First-principles data

gas-phase reaction NbCl4(OH) → NbCl4 + OH; a collision-limit estimate on CCSD(T)//PBE0-D3(BJ) (remark: not checked against measurements); upper-bound log10 k(p→∞) at 200 °C, with k in s⁻¹: -19.9; upper-bound log10 k(p→∞) at 300 °C, with k in s⁻¹: -13.4; upper-bound log10 k(p→∞) at 400 °C, with k in s⁻¹: -8.8